DFT-PBE run on BiSbSeTe2(010) surface in Cm, No. 8, d_slab = 8.5 Å finished: EA = 4.29 eV
r2SCAN+D3(BJ) run on In2GaAlN4(11-20) surface in P3m1, No. 156, d_slab = 8.4 Å finished: EA = 4.41 eV